Calculations on Pb8S7Se [P2/m] (+1.5% biaxial strain in the (001) plane, other dimensions held) with MACE-MPA-0 (machine-learned potential) yield an E_strain of 4.066 meV atom⁻¹ and a mean in-plane stress σ∥ (positive = tensile) of 1.522 GPa.

Calculations on the iridium cobalt silicide IrCo3Si4 [R3] (-1% biaxial strain in the (0001) plane) with GFN1-xTB (tight binding) yield an E_strain of 2.111 meV atom⁻¹ and a mean in-plane stress σ∥ (positive = tensile) of -2.736 GPa.

With r2SCAN, we obtain for TiHfO4 [F-43m] (+0.5% biaxial strain in the (001) plane) an E_strain of 0.244 meV atom⁻¹ and a mean in-plane stress σ∥ (positive = tensile) of 0.297 GPa.

Calculations on GeN4Si2 [Cc] (+1.6% uniaxial strain along [100]) with GFN1-xTB (tight binding) yield an E_strain of 1.455 meV atom⁻¹ and a longitudinal stress in uniaxial tension (+) or compression (−) of 2.707 GPa.

Calculations on AsNb6P5 [Cm] (+1% uniaxial strain along [001]) with PBE yield an E_strain of 1.076 meV atom⁻¹ and a longitudinal stress in uniaxial tension (+) or compression (−) of 2.223 GPa.

Calculations on LiH [Fm-3m] (-2% uniaxial strain along [111]) with LDA yield an E_strain of 1.215 meV atom⁻¹ and a longitudinal stress in uniaxial tension (+) or compression (−) of -2.187 GPa.

Calculations on In2PSb [P3m1] (-1.2% biaxial strain in the (10-10) plane) with PBEsol yield an E_strain of 3.021 meV atom⁻¹ and a mean in-plane stress σ∥ (positive = tensile) of -1.179 GPa.

With SevenNet-l3i5 (machine-learned potential), we obtain for NbO8Si2Y [I-4] (-2.4% biaxial strain in the (001) plane) an E_strain of 14.17 meV atom⁻¹ and a mean in-plane stress σ∥ (positive = tensile) of -9.376 GPa.

With PBEsol, we obtain for InGa3Sb4 [P3m1] (+1.5% biaxial strain in the (0001) plane) an E_strain of 4.324 meV atom⁻¹ and a mean in-plane stress σ∥ (positive = tensile) of 1.501 GPa.

With r2SCAN, we obtain for BiLiO6SnTi [R3] (+2.25% uniaxial strain along [11-20]) an E_strain of 0.578 meV atom⁻¹ and a longitudinal stress in uniaxial tension (+) or compression (−) of 0.838 GPa.

With r2SCAN, we obtain for cubic BiRb3 (+1.6% uniaxial strain along [110], other dimensions held) an E_strain of 0.818 meV atom⁻¹ and a longitudinal stress in uniaxial tension (+) or compression (−) of 0.359 GPa.

With PBEsol, we obtain for the lithium tantalum niobium oxide Li2TaNbO6 [R3] (-4.5% uniaxial strain along [11-20]) an E_strain of 13.25 meV atom⁻¹ and a longitudinal stress in uniaxial tension (+) or compression (−) of -8.533 GPa.

With SevenNet-0+D3(BJ) (machine-learned potential), we obtain for O6Si2Sn [C2] (-0.8% biaxial strain in the (001) plane) an E_strain of 0.354 meV atom⁻¹ and a mean in-plane stress σ∥ (positive = tensile) of -0.508 GPa.

With PBE, we obtain for the magnesium mercury zinc telluride MgHgZnTe3 [P3m1] (-1.5% biaxial strain in the (0001) plane) an E_strain of 3.353 meV atom⁻¹ and a mean in-plane stress σ∥ (positive = tensile) of -1.058 GPa.

Calculations on titanium orthosilicate [Pmma] (+1.5% biaxial strain in the (001) plane) with rigid-ion Morse (force field) yield an E_strain of 2.556 meV atom⁻¹ and a mean in-plane stress σ∥ (positive = tensile) of 1.363 GPa.

Calculations on InTaCl8 [P2] (+0.75% biaxial strain in the (010) plane) with PBE+D3(BJ) yield an E_strain of 0.054 meV atom⁻¹ and a mean in-plane stress σ∥ (positive = tensile) of 0.137 GPa.

With rigid-ion Morse (force field), we obtain for O6Si2Ti [C222] (+2.4% biaxial strain in the (100) plane) an E_strain of 9.754 meV atom⁻¹ and a mean in-plane stress σ∥ (positive = tensile) of 4.208 GPa.

Calculations on the tungsten molybdenum oxide W3MoO12 [Cm] (+2.4% uniaxial strain along [100]) with r2SCAN yield an E_strain of 4.633 meV atom⁻¹ and a longitudinal stress in uniaxial tension (+) or compression (−) of 2.101 GPa.

Calculations on h-boron nitride (-2.4% uniaxial strain along [1-100]) with LDA yield an E_strain of 13.88 meV atom⁻¹ and a longitudinal stress in uniaxial tension (+) or compression (−) of -21.31 GPa.

With CHGNet 0.3.0 (machine-learned potential), we obtain for the tungsten molybdenum silicide W3Mo2Si10 [Fmmm] (+1.2% shear strain between [100] and [001]) an E_strain of 0.057 meV atom⁻¹ and a shearing stress (τ) of 0.105 GPa.

Calculations on AlAsInP [R3m] (+3% biaxial strain in the (0001) plane) with optB88-vdW yield an E_strain of 17.59 meV atom⁻¹ and a mean in-plane stress σ∥ (positive = tensile) of 3.569 GPa.

With PET-MAD-S 1.6 (machine-learned potential), we obtain for a two-dimensional structure of lead tin oxide PbSnO2 (+1% biaxial strain in its plane) an E_strain of 1.770 meV atom⁻¹ and an average in-plane stress (tensile positive) of 0.740 N/m.

With r2SCAN+D3(BJ), we obtain for GeSn2N4 [P21/m] (+5.4% shear strain between [100] and [010]) an E_strain of 4.817 meV atom⁻¹ and a shearing stress (τ) of 1.894 GPa.

With PET-OMat-S (machine-learned potential), we obtain for zinc-blende InSb [F-43m] (+1% biaxial strain in the (111) plane) an E_strain of 1.616 meV atom⁻¹ and a mean in-plane stress σ∥ (positive = tensile) of 0.685 GPa.